DFT results

We ran hybrid DFT (HSE06) on interstitial Mg in diamond cubic Si (Fd-3m) (charge +1, spin 1/2, about Td symmetry, nucleus: Mg with 10 Si at 2.50 to 2.78 Å, part of the defect and with the most spin) (remark: probably depends on the cell's size; sensitive to the k-mesh; the isotropic part lacks core polarization) and found that its ²⁵Mg HFC principal component A_ii (smallest in magnitude) is -97.5 MHz, its intermediate-magnitude principal value of the ²⁵Mg hyperfine tensor is -97.5 MHz and its ²⁵Mg principal hyperfine coupling constant of largest magnitude is -97.5 MHz.